Simulation summary

ordered Sn0.5Ge0.25Si0.25 (Cm, monoclinic) / PBEsol / atomic volume 22 Å³ per atom
Mg2Li (R32, rhombohedral), (10-10) surface, 7.9 Å slab / PBE (remark: doubtful) / N(E) within ~0.2 eV of E_F 0.552 states/eV per atom